## trigonal titanium vanadium silicide (Ti15VSi8) (No. 164)
r2SCAN results
mass per unit volume: 4.63 g/cm^3
E_compound − E_competing phases: 74 meV/atom
cohesive energy: 5.32 eV per atom
density of states at the Fermi level: 0.26 per eV per atom